{"compound": "low-density amorphous InGaZnO4 (5.24 g/cm³)", "system": "Zn atom (neighbours O at 1.95, 1.96 and 1.97 Å; nearest metal Zn at 2.79 Å; 2.14 Å from the defect) at an O vacancy with one H 3.8 Å away (charge 0; as H on metal; the missing O was bonded to 1 In and 2 Zn; the metals nearest to the vacant site are Zn at 1.8 Å, In at 1.9 Å, Zn at 2.1 Å, Zn at 2.5 Å and Zn at 3.2 Å)", "method": "LAK on r²SCAN geometries", "remark": "not checked against measurements; a learned potential made the glass; the isotropic part lacks core polarization; this form is never the stable one in HSE06", "isotropic HFCC of ⁶⁷Zn [MHz]": 22.0, "⁶⁷Zn HFC tensor principal value of least magnitude [MHz]": 15.9, "principal ⁶⁷Zn HFCC (middle in magnitude) [MHz]": 18.8, "largest-magnitude principal value of the ⁶⁷Zn hyperfine tensor [MHz]": 31.4}
{"compound": "amorphous Ga-Zn oxide (Ga:Zn = 1:2)", "system": "Zn atom (neighbours O at 1.97, 2.07 and 2.08 Å; nearest metal Ga at 2.85 Å; 3.69 Å from the defect) with the most spin in its sphere at an O vacancy holding one H (charge 0; as H on metal; the missing O was bonded to 1 Ga and 3 Zn; nearest metals Ga at 1.7 Å, Zn at 2.0 Å, Zn at 2.8 Å, Zn at 3.1 Å and Ga at 3.5 Å)", "method": "HSE06 on r²SCAN geometries", "remark": "not checked against measurements; a learned potential made the glass; the structure isn't a minimum in HSE06; it may ionize in a larger cell; the isotropic part lacks core polarization; this form is never the stable one in HSE06", "isotropic HFCC of ⁶⁷Zn [MHz]": 723, "⁶⁷Zn HFC tensor principal value of least magnitude [MHz]": 714, "principal ⁶⁷Zn HFCC (middle in magnitude) [MHz]": 714, "largest-magnitude principal value of the ⁶⁷Zn hyperfine tensor [MHz]": 741}